Simulation summary

Formula	Theory	Result
oxygen on Pd(111) at -3% strain	RPA (VASP)	O adatom adsorption energy (1/4 ML) -1.03 eV; adsorption energy E_ads of the O added between 1/4 and 1/2 ML -0.32 eV
atomic oxygen on the Ir–Ir–Os(0001) surface strained by -5%	the mean of r2SCAN and BEEF-vdW	O adatom adsorption energy (1/4 ML) -1.50 eV; frequency of the oxygen vibration normal to the surface at 1/4 ML coverage 555 cm⁻¹; E(swapped) − E(unswapped) for the top two layers under oxygen 0.00 eV/atom
atomic oxygen on the Ir–Ir–Ru(0001) surface strained by -4.2%	the mean of r2SCAN and BEEF-vdW	O adatom adsorption energy (1/4 ML) -1.40 eV; adsorption energy E_ads of the O added between 1/4 and 1/2 ML -0.86 eV; adsorbate-induced work function change at 1/4 ML 0.31 eV; frequency of the oxygen vibration normal to the surface at 1/4 ML coverage 549 cm⁻¹; E(swapped) − E(unswapped) for the top two layers under oxygen 0.00 eV/atom
O adsorbed on monolayer Al on Ta(110)	PET-MAD (a learned potential, free layers: 4, layers: 8)	O adatom adsorption energy (1/4 ML) -5.53 eV; adsorption energy E_ads of the O added between 1/4 and 1/2 ML -5.47 eV; oxygen adsorption energy for the coverage step from 1/2 to 1 ML -5.98 eV; frequency of the oxygen vibration normal to the surface at 1/4 ML coverage 333 cm⁻¹
oxygen on a monolayer of Al on Ru(0001)	the mean of r2SCAN and BEEF-vdW	O adatom adsorption energy (1/4 ML) -4.56 eV; adsorption energy E_ads of the O added between 1/4 and 1/2 ML -4.49 eV; oxygen adsorption energy for the coverage step from 1/2 to 1 ML -4.60 eV; adsorbate-induced work function change at 1/4 ML 0.38 eV; frequency of the oxygen vibration normal to the surface at 1/4 ML coverage 477 cm⁻¹; E(swapped) − E(unswapped) for the top two layers under oxygen 1.2 eV/atom
oxygen on a monolayer of Re on Tc on Re(0001) at -2% strain	r2SCAN (our DFT code, free layers: 2, k points: 12, layers: 4)	O adatom adsorption energy (1/4 ML) -3.67 eV; adsorbate-induced work function change at 1/4 ML 0.16 eV
O-covered Re(0001) under a strain of +1.5%	BEEF-vdW (VASP, free layers: 2, k points: 12, layers: 4)	O adatom adsorption energy (1/4 ML) -3.50 eV; frequency of the oxygen vibration normal to the surface at 1/4 ML coverage 513 cm⁻¹